Calculated properties

PdCdSi (space group Fmmm), at 3 GPa; PBEsol; maximum distance from Pd to its first-shell neighbors: 2.732 Å; change in cell volume: -2.273 %
SrCo2ZrO6 (space group P4/mmm); SevenNet-0 (machine-learned potential) (remark: without LO-TO splitting); maximum zone-center phonon frequency (no LO-TO splitting): 671 1/cm
NbMo7N8 (space group No. 156), -1% axial strain in the [0001] direction; PBEsol; calculated Eg: 0.00 eV
B1 lanthanum arsenide; PBE; longitudinal wave velocity of the polycrystalline aggregate: 4.539 km s⁻¹; vt (polycrystal): 2.657 km s⁻¹; Debye temperature from elastic constants: 282.7 K